Computed values

1. SrZnOSe [P6₃mc, #186]: HSE calculated Eg^dir 3.26 eV
2. P₂S₇ [P1̄, #2], (101) surface: the study of adsorption in HSE06+D4 (starting from r²SCAN+rVV10's structures) HSE06+D4 adsorption energy of hydrogen 0.87 eV